Compound  Symmetry  System  experimental value  Theory  Remark  Calculated band gap [eV]
monoclinic La₂NSeF  #12  (110) slab, 3.8 Å film  -  HSE  doubtful: the cells may differ in a second way, such as a distortion that only some of them made, so their differences needn't come from the stated change  2.45
hexagonal IrLi₂Si₃  #194  (101̄0) slab, 12.9 Å film  bulk IrLi2Si3 (phase not stated): band gap = 0 eV (a metal, no gap)  HSE  -  0.00